DFT results

Compound; Space group; Case; Theory; Remark; Result
O vacancy in a TaC(001)/monoclinic HfO2(001)/TaC(001) stack; -; in monoclinic HfO2, 9.0 Å from the outermost electrode layer at interface 1, site with 3 Hf nearest neighbours, areal density 7.5×10¹³ cm⁻²; LAK; one site in one model; "charge state at the electrode's Fermi level 0.00 e; number of Bader electrons that the electrode gains from the defect -0.01"
amorphous oxide with a metal composition of In:Ga:Zn = 2:1:3; -; "O atom (neighbours Zn at 1.96 Å (which has 4 O), Zn at 1.98 Å (4 O), Zn at 2.15 Å (4 O), In at 2.22 Å (6 O); H at 2.28 Å; 2.28 Å from the defect) at interstitial H (charge 0; as H on metal; nearest metals Zn at 1.7 Å, In at 2.0 Å, Zn at 2.8 Å, Zn at 2.9 Å and Zn at 3.0 Å)"; r2SCAN meta-GGA; "a learned potential made the glass; the structure isn't a minimum in HSE06; this form is never the stable one in HSE06"; "net s spin on the atom (in its PAW sphere) 0.004 electrons; net p spin on the atom (in its PAW sphere) 0.133 electrons"
reaction Ru(CH2CHCHCH2)(PhEt)(g) + 12 HCOOH(g) → Ru(s) + 24 CO(g) + 20 H2(g); -; PhEt: ethylbenzene; CCSD(T) with measured sublimation enthalpies; -; reaction enthalpy at 298 K 16.95 eV
one Zr atom on a free-standing pristine PtSe2 monolayer with the octahedral 1T structure; -; -; rev-vdW-DF2 on r2SCAN+rVV10 geometries; the same calculation in r2SCAN+rVV10 missed its lab check; "binding energy (at its deepest site, against the free atom, positive if bound) 7.48 eV; energy relative to the free atom (at the transition state for passing through) -4.08 eV"
Al3Sc; Pm-3m; free-standing (110) slab, 0.43 nm thick,, thickness 3 atomic layers, two Al-terminated surfaces, T = 300 K, I ∥ [001]; PBEsol on rescaled r2SCAN geometries; "not checked against measurements; functionals differ widely on its moments"; "ballistic conductance per width 4.68 G₀/nm; ballistic conductance per cross-sectional area 0.839 ×10¹⁵ S/m²; ratio to the bulk's ballistic conductance per area 1.44; ratio to the bulk's conductivity (at the same constant relaxation time) 1.05"
Zr-substituted perovskite BaTiO3 (1 Zr on Ti sites per 8 formula units); -; stress-free R3m crystal, a ≤ b ≤ c along the pseudocubic cell edges; DFT (PBEsol); "not checked against measurements; includes local shifts around the defects"; "mean polar displacement of Ti along a 0.106 Å; mean polar displacement of Ti along b 0.106 Å; mean polar displacement of Ti along c 0.106 Å"
a Ge vacancy near the interface of SiO2 on Si0.75Ge0.25(001) strained to Si; -; 0.5 Å into the Si0.75Ge0.25 from interface 1, at a site bonded to 1 Ge + 3 Si, Fermi level at the VBM of Si0.75Ge0.25, against Ge; r2SCAN meta-GGA; "one site in one model; not checked against measurements"; formation energy (charge -1) 1.80 eV
Ti adatom on a freestanding h-BN monolayer; -; -; dielectric-dependent range-separated hybrid r2SCAN; "the electrons may not be bound; the conduction band edge is a weakly bound state; such values missed their lab check"; transition level below conduction band (0/-1) 0.42 eV
InGaZnO4 (space group R3m) with 1.56% F substitution on the O sublattice (7.7×10²⁰ cm⁻³); -; crystal with Ga and Zn in separate layers, periodic array of neutral dopants, site beside 1 Ga and 3 Zn, at the undoped r2SCAN lattice, site symmetry 3m, no spin-orbit coupling; r2SCAN meta-GGA; "the same calculation in HSE06 missed its lab check; another form is close in energy, and other methods may prefer it"; "Fermi level above the valence band edge 2.746 eV; rise of the absorption edge 1.005 eV; optical effective mass of the electrons 0.391 m_e; unscreened plasma energy 1.64 eV"
graphite (0001) substrate; -; one impact of a neutral 14 eV Ar atom, incident angle 45° (0° = normal), undeflected path 1.90 Å from one C and 1.47 Å from a second, both in the top layer, sample at 0 K, depths referenced to the topmost host atom, negative outward; r2SCAN molecular dynamics; one trajectory, not a mean; "distance from the projectile to its nearest atom (at 46.1 fs) 2.17 Å; distance from the projectile to its nearest atom (at 58.3 fs) 2.68 Å; distance from the projectile to its nearest atom (at 70.2 fs) 2.92 Å; distance from the projectile to its nearest atom (at 82 fs) 3.13 Å; distance from the projectile to its nearest atom (at 93.7 fs) 3.51 Å; distance from the projectile to its nearest atom (at 105.5 fs) 3.77 Å"
regular network O atom close to the interface of amorphous SiO2 on amorphous InGaZnO4; -; 1.6 Å into the amorphous SiO2 from interface 1, total charge +1, reaction: O-H → H on another O, sought towards the channel's middle; r2SCAN meta-GGA; "one path at one site in one model; only H's modes are counted, with one too many at the saddle; not checked against measurements"; "zero-point correction to the forward barrier (with hydrogen) -0.118 eV; zero-point correction to the forward barrier (with deuterium) -0.083 eV; zero-point correction to the reverse barrier (with hydrogen) -0.125 eV; zero-point correction to the reverse barrier (with deuterium) -0.089 eV; zero-point correction to the reaction energy (with hydrogen) 0.007 eV; zero-point correction to the reaction energy (with deuterium) 0.005 eV"
gaseous Mo(OH)2; -; name: dihydroxomolybdenum; ωB97M-V//ωB97X-D3(BJ); -; ground-state spin multiplicity 5
gas-phase reaction WO(NH2)4 → WO(NH2)3 + NH2; -; -; a collision-limit estimate on r2SCAN-D4//PBE0-D3(BJ); not checked against measurements; "log10 of an upper bound on the high-pressure rate constant in s⁻¹ (200 °C) -12.3; log10 of an upper bound on the high-pressure rate constant in s⁻¹ (300 °C) -6.8; log10 of an upper bound on the high-pressure rate constant in s⁻¹ (400 °C) -2.9"
amorphous oxide with a metal composition of In:Ga:Zn = 1:4:1; -; "O atom (bonded to 1 In and 2 Ga; 3.12 Å from the defect) at interstitial H (charge +1; as a hydroxyl; nearest metals Ga at 2.5 Å, Zn at 2.5 Å, In at 3.0 Å, Ga at 3.4 Å and In at 3.4 Å)"; HSE06 on r2SCAN geometries; "such values missed their lab check; a learned potential made the glass"; quadrupole coupling C_Q of ¹⁷O 5.65 MHz
AlAs; F-43m; Frank partial of interstitial type, Burgers vector 1/3⟨111⟩, line along ⟨110⟩, fault plane (111), lowest core structure found, dipole array with cores 19 Å apart; r2SCAN meta-GGA; "not checked against measurements; the cell has little or no gap, so it may not be converged"; "smallest bond angle (at the Al core) 83 degrees; largest bond angle (at the Al core) 137 degrees"
hexagonal La2O3; P-3m1; Ag substituting for La; r2SCAN with HSE06 band edges; -; "zero phonon line (electron capture at charge 0) 3.37 eV; relaxation energy (electron capture at charge 0) 1.26 eV; mean phonon energy (electron capture at charge 0) 62 meV; lower bound on the Huang Rhys factor (electron capture at charge 0) 20.1; classical barrier to nonradiative capture (electron capture at charge 0) 0.89 eV; emission width at 300 K (electron capture at charge 0) 0.72 eV"
substitutional Ga on an Hf site near the amorphous HfO2/amorphous InGaZn4O7 interface; -; 5-coordinated site (all O) in amorphous HfO2, 0.7 Å away from interface 1; HSE06 hybrid DFT; "one site in one model; a metastable level; the glass itself may hold the carrier; this method missed its lab check; includes rebonding"; mass-weighted displacement ΔQ between the charge states (+1/0) 6.0 amu^½ Å
Co(CH2CHCH2)(ads) + H(ads) → Co(ads) + CH3CHCH2(ads) on Si-terminated CoSi2(111); -; -; r2SCAN+rVV10//rev-vdW-DF2; this method puts whole depositions too far uphill; reaction energy (each species adsorbed separately) 0.41 eV
decomposition of surface-bound CO2 to surface-bound CO and oxygen adatom on Pt(111); -; -; optB88-vdW//rev-vdW-DF2; not checked against measurements; reaction energy (each species adsorbed separately) 0.21 eV
H-covered In0.25Ga0.75N(000-1); -; "reaction Mg(C5H5)2(g) + H* → MgC5H5* + C5H6(g) (exchange with a surface group; the molecule's C atom bonds to the surface group's H atom, and the rest of the molecule stays on the surface) at a surface N atom, H on three top atoms in four, 1.11 nm² cell"; rev-vdW-DF2//r2SCAN+rVV10; "not checked against measurements; a higher saddle may lie on the way; a lower path may exist; one random arrangement of the alloy"; "activation barrier (from the adsorbed state) 2.31 eV; transition-state energy (relative to the separated reactants) 1.30 eV; reverse barrier (from the adsorbed products) 1.70 eV; overall barrier (largest rise from any state to a later one, desorption included) 2.31 eV"
a-Ta2O5 (4.7 OH/nm²) after the reaction O-H* + Ru(EtCp)2 → O-Ru(EtCp)* + EtCpH; -; reaction Ru(EtCp)* + H2 → RuH(EtCp)* + H* (with that H on an atom that held the fragment), cell footprint 1.27 nm²; r2SCAN+rVV10; "one patch of a glass that a learned potential made; the slab has a lower form"; "length of the new H-O bond in the product 0.98 Å; length of the new Ru-H bond in the product 1.64 Å"
quartz (SiO2); P3221; B substituting for Si complexed with a F interstitial, charge -1, C1 symmetry, local vibrational mode: the 3rd highest of 4, in a phonon gap; r2SCAN meta-GGA; its lab check passed, but had no case like this; "harmonic wavenumber 945 cm-1; harmonic wavenumber (¹⁰B in place of ¹¹B at the defect's B) 953 cm-1"
As-doped oxide etching by H3PO4(aq) (cluster Si(OH)3-OAs(OH)2, Si-O bond broken); -; 3 additional explicit H₂O, etchant at 1 mol L⁻¹, associative reaction path; r2SCAN-D4/SMD//B3LYP-D4; this method missed its lab check; "Gibbs energy barrier at 25 °C (largest rise from the reactants or any minimum reached first) 57.5 kJ/mol; log10 of the Eyring rate per bond in s⁻¹ (25 °C, 1 mol/L of etchant) 2.7"
the gas-phase reaction Al(EtCp)(CH3)2 → Al(EtCp)(CH3) + CH3; -; -; a collision-limit estimate on PBE0-D3(BJ) with Lindemann falloff; not checked against measurements; log10 of an upper bound on the rate constant in s⁻¹ (300 °C, in 100 Pa of N2) -10.0
the gas-phase dissociative ionization e⁻ + IrMeF3 → IrMeF2 + F⁺ + 2 e⁻; -; -; CCSD(T)//ωB97X-D3(BJ); "not checked against measurements; a ground state's spin is unsure"; thermochemical threshold energy at 0 K 19.97 eV
otherwise H-covered Si(001)-2×1; -; reaction Si2H6(g) → Si2H5* + H* (dissociative adsorption) at the two atoms of one dimer (bare Ge and bare Ge), 2.36 nm² cell; rev-vdW-DF2//r2SCAN+rVV10; not checked against measurements; "adsorption energy before reaction (negative if bound) -0.38 eV; reaction energy (from the separated reactants to the product) -1.59 eV"
chlorinated m-HfO2(-111) with 9.2 Cl/nm²; -; reaction Hf(hfac)3* + Cl* + Hhfac(g) → Hf(hfac)4* + HCl(g) at a top Hf atom (originally bonded to 4 O and 3 Cl), simulation cell with a 1.31 nm² cross-section parallel to the surface; ωB97M-V//r2SCAN+rVV10; "not checked against measurements; a state may be metastable; crowded by its periodic images; includes the strain of a crowded layer; may include a rearrangement of the surface"; reaction energy of the ligand's uptake -0.20 eV
pseudomorphic Al film on Re(0001); -; -; rev-vdW-DF2; the same calculation in r2SCAN+rVV10 missed its lab check on wetting; "energy per atom to add monolayer 1 from the unstrained bulk metal (negative if it wets) -0.92 eV; energy per atom to add monolayer 2 from the unstrained bulk metal -0.13 eV; energy per atom to add monolayer 3 from the unstrained bulk metal 0.06 eV; change in surface energy from the first monolayer, against the bulk metal -2.23 J/m²; binding energy per atom of the first monolayer against free atoms (positive if bound) 4.27 eV; energy per atom to bury the first monolayer under the substrate's top layer 0.85 eV"
appearance of F⁺ from gaseous WHF under electron impact (co-products: WH + 2 e⁻); -; -; ωB97M-V//ωB97X-D3(BJ); not checked against measurements; thermochemical threshold energy at 0 K 23.14 eV
alpha-Al2O3; R-3c; Pd substituting for Al, lowest-energy configuration for each charge state; HSE06 hybrid DFT; "the supercell may bias an open shell's anisotropy; not checked against measurements"; "lowest principal value of the elastic dipole (positive if it expands the crystal) (charge -1, Fermi level at the valence band top) 10.8 eV; middle principal value of the elastic dipole (positive if it expands the crystal) (charge -1, Fermi level at the valence band top) 20.8 eV; highest principal value of the elastic dipole (positive if it expands the crystal) (charge -1, Fermi level at the valence band top) 20.8 eV"
the reaction CH2C(O)CHCCH* → CH2C(O)CHCC* + H* on Sc/Si-terminated ScSi(010) (axes c < a < b); -; -; harmonic transition-state theory on r2SCAN+rVV10//rev-vdW-DF2; the same calculation in rev-vdW-DF2 missed its lab check on barriers; "log10 of the forward rate constant in s⁻¹ (200 °C) 3.1; log10 of the forward rate constant in s⁻¹ (300 °C) 5.0; log10 of the forward rate constant in s⁻¹ (400 °C) 6.3; log10 of the backward rate constant in s⁻¹ (300 °C, per site at unit coverages) 5.3"
Hf(MeCp)2Me(OMe) adsorbed on bare Mo(110); -; coverage 0.65 per nm², reacted: its Hf on 1 Mo, 4 of its C on 2 Mo, 1 of its H on 2 Mo, 3 of its C on 1 Mo, 1 of its H on 1 Mo, rearranged, and in the adsorbate 4 Hf-C and 1 C-H bonds opened and 1 Hf-H bond formed; r2SCAN+rVV10; "this method missed its lab check; other products may be lower"; reactive adsorption energy from the gas (negative if exothermic) -3.98 eV